Crystal	System	Functional	Remark	Binding energy (positive if bound) relative to a free H atom (charge +1 before and after) [eV]	Binding energy (positive if bound) relative to a free H atom (Fermi level at the VBM of In0.5Ga0.5As) [eV]	Binding energy (positive if bound) relative to a free H atom (Fermi level at mid-gap of In0.5Ga0.5As) [eV]	Binding energy (positive if bound) relative to a free H atom (Fermi level at the CBM of In0.5Ga0.5As) [eV]
As on Ga's site with added H near the interface of Al2O3 on As-terminated In0.5Ga0.5As(001)	in the In0.5Ga0.5As, 5.5 Å away from interface 1 with Al2O3, top (001) face, arsenic termination	r2SCAN meta-GGA	one site in one model; the passivant doesn't stay bonded at the defect; not checked against measurements	2.11	2.11	2.04	1.94